Ca2AuIn in P4/mmm; rev-vdW-DF2; frequency of the lowest Γ-point optical mode (negative values denote imaginary frequencies): 71.61 1/cm
Y6C3Se2S in C2/m, at p = 4.5 GPa; r2SCAN; frequency of the lowest Γ-point optical mode (negative values denote imaginary frequencies): 131.0 1/cm